{"compound": "alpha-cristobalite SiO2 (101) surface, single silanol coverage 4.9 /nm²", "system": "reaction O-VCl3* + H2O → O-VCl2(OH)* + HCl (co-reactant's ligand exchange; following O-H* + VCl4 → O-VCl3* + HCl; the grafted V is bonded to one O and one OH of the surface), slab model with a 1.63 nm² lateral cell", "method": "transition-state theory on HSE06-D3(BJ)//r2SCAN+rVV10", "remark": "r2SCAN+rVV10 missed its lab check on barriers; the products lie above the transition state", "log₁₀ of the rate of crossing the barrier from the gas, per free site, in s⁻¹, at p = 1 Torr and T = 200 °C": 4.8, "log₁₀ of the rate of crossing the barrier from the gas, per free site, in s⁻¹, at p = 1 Torr and T = 300 °C": 4.2, "log₁₀ of the rate of crossing the barrier from the gas, per free site, in s⁻¹, at p = 1 Torr and T = 400 °C": 3.9, "log10 of the rate coefficient in s⁻¹ for crossing the barrier out of the adsorbed state at 100 °C": 3.5, "log10 of the rate coefficient in s⁻¹ for crossing the barrier out of the adsorbed state at 200 °C": 5.3, "log10 of the rate coefficient in s⁻¹ for crossing the barrier out of the adsorbed state at 300 °C": 6.6}